Calculated properties

## NiIn₄Ag [P4/mmm]
GGA-PBEsol results
softest optical mode frequency at q = 0 (negative if unstable): -37.24 cm⁻¹

## Ti₄Co₃IrBi₄ [P4̄3m]
PET-OMat-S (machine-learned potential) results
softest optical mode frequency at q = 0 (negative if unstable): 55.36 cm⁻¹

## GaBPAs [R3m], (0001) plane strained biaxially by +1.2%
BEEF-vdW results
softest optical mode frequency at q = 0 (negative if unstable): 99.74 cm⁻¹

## Pd₂AgCu₂In [P6̄m2]
SevenNet-l3i5 (machine-learned potential) results
softest optical mode frequency at q = 0 (negative if unstable): -57.54 cm⁻¹